pristine Cu(111), ordered monolayer of the phosphonic acid C6H7O3P (R-PO(OH)2 → RPO3H* + ½ H2, R = phenyl), 3.64 molecules per square nanometre, with 1 in the computational cell
functional: rev-vdW-DF2
remark: this kind of calculation missed its lab check; such tilts were far too large
tilt angle of the tails relative to the surface normal: 43 °

bare monoclinic HfO$_{2}$($\bar{1}$11) substrate, ordered monolayer of the thiol C18H38S (R-SH → RS* + H*, R = octadecyl, H* on a surface anion), 2.29 molecules per square nanometre, with 1 in the computational cell
functional: rev-vdW-DF2
remark: this kind of calculation missed its lab check; such tilts were far too large
tilt angle of the tails relative to the surface normal: 66 °

pristine W(110), ordered monolayer of the sulfonic acid C4H10O3S (R-SO3H → RSO3* + ½ H2, R = butyl), 4.72 molecules per square nanometre, with 1 in the computational cell
functional: rev-vdW-DF2
remark: this kind of calculation missed its lab check; such tilts were far too large
tilt angle of the tails relative to the surface normal: 41 °

pristine Ru(0001), ordered monolayer of the carboxylic acid C13H26O2 (R-COOH → RCOO* + ½ H2, R = dodecyl), 3.97 molecules per square nanometre, with 1 in the computational cell
functional: rev-vdW-DF2
remark: this kind of calculation missed its lab check; such tilts were far too large
tilt angle of the tails relative to the surface normal: 46 °

bare Mo(110), ordered monolayer of the carboxylic acid C9H18O2 (R-COOH → RCOO* + ½ H2, R = octyl), 3.58 molecules per nm², 1 per cell
functional: rev-vdW-DF2
remark: this kind of calculation missed its lab check; such tilts were far too large; a carboxylate has bent over, and binds through its carbon too
tilt angle of the tails relative to the surface normal: 52 °